First-principles data

## α-GaN, Sc–vacancy defect pair (Sc_Ga–V_N), charge +2, spin 1/2, about Cs symmetry, nucleus: Ga with 4 N at 1.93 to 2.04 Å, 5.13 Å from the atom with the most spin
HSE06 hybrid DFT results
remark: rough, as it's sensitive to the k-mesh; the isotropic part lacks core polarization
⁶⁹Ga principal hyperfine coupling constant (smallest in magnitude): 16.4 MHz
gallium-69 hyperfine parameter along the principal axis of second-strongest coupling: 16.5 MHz
principal value of A(⁶⁹Ga) with the greatest magnitude: 21.0 MHz

## β-Ga2O3 [C2/m], Ga-site Ag, charge -1, spin 1/2, on the Ga site with 6 O at a mean 2.00 Å, about C1 symmetry, nucleus: Ga with 6 O at 1.90 to 2.09 Å, 3.08 Å from the atom with the most spin
HSE06 hybrid DFT results
remark: the isotropic part lacks core polarization
⁶⁹Ga principal hyperfine coupling constant (smallest in magnitude): -13.6 MHz
gallium-69 hyperfine parameter along the principal axis of second-strongest coupling: -14.3 MHz
principal value of A(⁶⁹Ga) with the greatest magnitude: -14.9 MHz